When an O atom (bonded to 2 In and 2 Ga; 3.72 Å from the defect) at an O vacancy with one H 3.4 Å away (charge -1; as H on metal; the missing O was bonded to 3 In and 1 Ga; the metals nearest to the vacant site are In at 1.5 Å, In at 2.0 Å, Ga at 2.2 Å, In at 3.3 Å and Ga at 3.6 Å) in amorphous In-Ga oxide (In:Ga = 1:1) is calculated with HSE06 on r2SCAN geometries (remark: such values missed their lab check; a learned potential made the glass; metals trap two of the electrons, and in HSE06 such forms are almost never as stable as charge +1), the nuclear quadrupole coupling constant C_Q of ¹⁷O is 2.73 MHz.
When an O atom (bonded to 1 In and 2 Ga; 3.61 Å from the defect) (the higher in coupling of 2 such) at an O vacancy with one H 2.7 Å away (charge -1; as H on metal; the missing O was bonded to 1 In and 2 Ga; the metals nearest to the vacant site are Ga at 0.8 Å, In at 2.3 Å, Ga at 2.8 Å, Ga at 3.2 Å and Ga at 3.5 Å) in amorphous In-Ga oxide (In:Ga = 1:2) is calculated with r2SCAN (remark: such values missed their lab check; a learned potential made the glass; metals trap two of the electrons, and in HSE06 such forms are almost never as stable as charge +1), the nuclear quadrupole coupling constant C_Q of ¹⁷O is 6.05 MHz and the EFG asymmetry parameter η is 0.16.
When an O atom (bonded to 4 In; to 5 In without the defect; 2.55 Å from the defect) at an O vacancy (charge +2; the missing O was bonded to 3 In and 1 Ga; nearest metals In at 2.1 Å, Ga at 2.4 Å, In at 2.5 Å, In at 2.7 Å and Ga at 3.3 Å) in amorphous indium-gallium oxide (3:1 In:Ga) is calculated with LAK on r2SCAN geometries (remark: such values missed their lab check; a learned potential made the glass), the nuclear quadrupole coupling constant C_Q of ¹⁷O is -2.41 MHz.
We ran r2SCAN on an O atom (bonded to 4 In; 3.85 Å from the defect) at interstitial H (charge +1; as a hydroxyl; nearest metals In at 2.6 Å, In at 2.6 Å, Zn at 2.7 Å, In at 2.8 Å and In at 3.3 Å) in amorphous InGaZnO_x (In/Ga/Zn molar ratio 10/1/1) (remark: such values missed their lab check; a learned potential made the glass) and found that its nuclear quadrupole coupling constant C_Q of ¹⁷O is -2.41 MHz and its EFG asymmetry parameter η is 0.14.
We ran HSE06 on r2SCAN geometries on an O atom (bonded to 1 In and 3 Zn; 3.41 Å from the defect) at an O vacancy holding one H (charge +1; as H on metal; the missing O was bonded to 2 In and 1 Zn; nearest metals Zn at 1.8 Å, In at 2.0 Å, In at 2.3 Å, In at 3.2 Å and Zn at 3.5 Å) in amorphous indium-zinc oxide (1:2 In:Zn) (remark: such values missed their lab check; a learned potential made the glass) and found that its nuclear quadrupole coupling constant C_Q of ¹⁷O is 2.36 MHz.
When an O atom (bonded to 2 Ga and 1 Zn; 2.20 Å from the defect) at interstitial H (charge -1; as a hydroxyl; nearest metals Ga at 2.4 Å, Zn at 2.7 Å, Ga at 2.7 Å, Ga at 3.0 Å and Zn at 3.1 Å) in amorphous gallium-zinc oxide (2:1 Ga:Zn) is calculated with r2SCAN (remark: such values missed their lab check; a learned potential made the glass; metals trap two of the electrons), the nuclear quadrupole coupling constant C_Q of ¹⁷O is 5.03 MHz and the EFG asymmetry parameter η is 0.68.
When an O atom (bonded to 3 Ga at 1.90 to 1.92 Å) in amorphous Ga2O3 (defect-free, quenched sample 7) is calculated with r2SCAN (remark: such values missed their lab check; a learned potential made the glass), the nuclear quadrupole coupling constant C_Q of ¹⁷O is 5.57 MHz and the EFG asymmetry parameter η is 0.22.
We ran HSE06 on r2SCAN geometries on an O atom (bonded to 4 Zn at 1.94 to 2.03 Å) in amorphous gallium-zinc oxide (1:5 Ga:Zn) (quenched structure 4, no defects) (remark: such values missed their lab check; a learned potential made the glass) and found that its nuclear quadrupole coupling constant C_Q of ¹⁷O is -2.58 MHz.